monoclinic Ni₄B₃ [C2/c, #15] by DFT (r2SCAN) -> formation energy -0.3 eV per atom [measured: Ni4B3 (orthorhombic, Pnma): formation enthalpy -179.1 kJ/mol (298 K)]
triclinic SrCoMnN₂ [P1, #1] by DFT (r2SCAN) -> formation energy -0.5 eV per atom
orthorhombic KTiF₄ [Pnma, #62] by r2SCAN+U -> formation energy -3.5 eV per atom
cubic Tl₂Ti₂O₇ [Fd-3m, #227] by hybrid DFT (HSE06) -> formation energy -1.9 eV per atom
Mn2MoO6 [P-1] by hybrid DFT (HSE06) -> formation energy -1.9 eV per atom
trigonal Sb₂Po [P-3m1, #164] by r2SCAN+rVV10 -> formation energy 0.0 eV per atom
monoclinic ScAlTiO₅ [Cc, #9] by DFT (r2SCAN) -> formation energy -3.4 eV per atom
triclinic YBiCo₂Se₅ [P1, #1] by r2SCAN+rVV10 -> formation energy -0.8 eV per atom
monoclinic La₂NbO₄ [P2/m, #10] by DFT (r2SCAN) -> formation energy -3.2 eV per atom
α-Co₂P₂O₇ by r2SCAN+U -> formation energy -2.1 eV per atom
ZnGaPS [R3m] by DFT (r2SCAN) -> formation energy -0.7 eV per atom
AgMo6Te6 [C2/m] by r2SCAN+rVV10 -> formation energy -0.2 eV per atom
monoclinic LiAlB₄C₄ [C2/m, #12] by DFT (r2SCAN) -> formation energy -0.2 eV per atom
cubic Ti₇CrC₈ [Fm-3m, #225] by DFT (r2SCAN) -> formation energy -0.8 eV per atom
tetragonal VTcO₄ [I4₁md, #109], NM calculation by r2SCAN+U -> formation energy -2.0 eV per atom
monoclinic CuTiO₂(SeO₃) [P2₁/c, #14] by r2SCAN+rVV10 -> formation energy -1.7 eV per atom
TiCoZnSb2 [R3m] by r2SCAN+rVV10 -> formation energy -0.2 eV per atom
orthorhombic PtOF₂ [Cmmm, #65] by r2SCAN+rVV10 -> formation energy -0.9 eV per atom
Ge3As2Se3 [P21] by r2SCAN+rVV10 -> formation energy -0.2 eV per atom
monoclinic YZrAsS₅ [P2₁, #4] by r2SCAN+rVV10 -> formation energy -1.4 eV per atom
rhombohedral In₃₃As₂₈S₇ [R3, #146] by r2SCAN+rVV10 -> formation energy -0.4 eV per atom
monoclinic Sc₃ZrN [C2/m, #12] by DFT (r2SCAN) -> formation energy -0.9 eV per atom
hexagonal Zr₃TaMn₃ [P6mm, #183] by DFT (r2SCAN) -> formation energy -0.1 eV per atom
TaO2(NO3) [Pnma] by r2SCAN+rVV10 -> formation energy -1.6 eV per atom
tetragonal Mn₄Ir₃Al₄ [P4/mmm, #123] by DFT (r2SCAN) -> formation energy -0.6 eV per atom
monoclinic ZnNi₂ZrO₅ [P2₁/c, #14] by r2SCAN+U -> formation energy -2.1 eV per atom
monoclinic AuSbF₂ [C2/m, #12] by r2SCAN+rVV10 -> formation energy -1.4 eV per atom
monoclinic Mg₄HfN₄ [C2/m, #12], NM calculation by DFT (r2SCAN) -> formation energy -1.2 eV per atom
monoclinic TaMo₂C₂ [C2/m, #12] by DFT (r2SCAN) -> formation energy -0.3 eV per atom
rhombohedral HgTeS₃ [R3c, #161] by DFT (r2SCAN) -> formation energy 0.0 eV per atom
Fe2Si2O7 [C2/m] by r2SCAN+U -> formation energy -2.4 eV per atom
orthorhombic Mn₃Zn₂Ge₅ [Cmcm, #63] by DFT (r2SCAN) -> formation energy 0.0 eV per atom